{"compound": "ZrSi2", "space_group": "Cmcm", "system": "Rh on Zr's site, rich limits set by the pure elements or spontaneous vacancies, ignoring other compounds", "method": "PBEsol on r2SCAN geometries", "remark": "not checked against measurements", "solution energy of Rh under Zr-rich conditions, relative to bulk Rh [eV]": 2.23, "solution energy of Rh under Si-rich conditions, relative to bulk Rh [eV]": -0.05}
{"compound": "Mo₃Si (trimolybdenum silicide)", "space_group": "Pm3̄n", "system": "gold incorporated on the molybdenum sublattice, rich limits set by the pure elements or spontaneous vacancies, ignoring other compounds", "method": "r²SCAN", "remark": "not checked against measurements", "solution energy of Au under Mo-rich conditions, relative to bulk Au [eV]": 2.93, "solution energy of Au under Si-rich conditions, relative to bulk Au [eV]": 2.49}
{"compound": "RhSi (rhodium silicide)", "space_group": "Pnma", "system": "C at a vacancy trap on the Si sublattice, C next to 5 Rh, including the vacancy's formation, C taken from CH4 with release of H2, removed Si referred to the pure element", "method": "r²SCAN", "remark": "not checked against measurements", "energy of solution ΔE_sol (ZPE not included) [eV]": 5.56, "E_sol (with ZPE) [eV]": 4.96}
{"compound": "SiOₓ glass (x = 1.5, simulated as Si₄₄O₆₆)", "system": "one HF molecule, at one cell's lowest site, centred 2.51 Å from the nearest atom of the undisturbed glass, closest contact H to O 1.59 Å", "method": "r2SCAN+rVV10", "remark": "not checked against measurements; the glass is a bond-switching model", "incorporation energy relative to the isolated gas species (negative if bound) [eV]": -0.59, "vibrational zero-point contribution to the solution energy E_sol [eV]": 0.08}
{"compound": "NbSi₂ (niobium disilicide)", "space_group": "P6₂22", "system": "platinum incorporated on the niobium sublattice", "method": "optB86b-vdW on r2SCAN geometries", "remark": "not checked against measurements", "Pt impurity formation energy, referenced to bulk Pt and bulk Nb [eV]": 1.70}
{"compound": "an extra Ir atom in amorphous GeSe2", "system": "charge 0, mean over cells' lowest sites", "method": "PBEsol on r2SCAN geometries", "remark": "not checked against measurements; a learned potential made the glass; the guest binds to a flaw of the glass in some cells", "incorporation energy with respect to bulk Ir [eV]": -0.44, "insertion energy relative to an isolated Ir atom [eV]": -8.81}
{"compound": "interstitial Ga in amorphous Al₃O₃N", "system": "charge +3, Fermi level at mid-gap, mean over cells' lowest sites", "method": "r²SCAN", "remark": "not checked against measurements; a learned potential made the glass", "incorporation energy with respect to bulk Ga [eV]": 2.27, "insertion energy relative to an isolated Ga atom [eV]": -0.57}
{"compound": "extra Ir atom in porous organosilicate glass (SiCOH) with two methyl groups to three Si", "system": "charge 0, mean over cells' lowest sites", "method": "r2SCAN+rVV10 on r2SCAN geometries", "remark": "not checked against measurements; the glass is a bond-switching model", "incorporation energy with respect to bulk Ir [eV]": 4.22, "insertion energy relative to an isolated Ir atom [eV]": -3.35}
{"compound": "WSi₂ (tungsten disilicide)", "space_group": "I4/mmm", "system": "vanadium incorporated on the silicon sublattice", "method": "r²SCAN", "remark": "not checked against measurements; may not be converged with the cell's size", "V impurity formation energy, referenced to bulk V and bulk Si [eV]": 1.82}
{"compound": "an extra Pd atom in amorphous InGaZnO4", "system": "charge +2, Fermi level at mid-gap, mean over cells' lowest sites", "method": "DD-PBE0 on r2SCAN geometries", "remark": "not checked against measurements; a learned potential made the glass", "insertion energy relative to an isolated Pd atom [eV]": -3.72}
{"compound": "OsAl", "space_group": "Pm3̄m", "system": "He at a vacancy trap on the Os sublattice, He next to 8 Al and 6 Os, including the vacancy's formation, He taken from He gas, removed Os referred to the pure element", "method": "PBEsol on rescaled r2SCAN geometries", "remark": "not checked against measurements", "energy of solution ΔE_sol (ZPE not included) [eV]": 2.88, "heat of solution with the ZPE correction calculated in r2SCAN [eV]": 2.97}
{"compound": "Ta₂N (ditantalum nitride)", "space_group": "P3̄1m", "system": "S at a vacancy trap on the Ta sublattice, S next to 5 Ta and 1 N, host N displaced off the lattice sites, including the vacancy's formation, S taken from H2S with release of H2, removed Ta referred to the pure element", "method": "r²SCAN", "remark": "not checked against measurements", "energy of solution ΔE_sol (ZPE not included) [eV]": 2.51, "E_sol (with ZPE) [eV]": 2.44}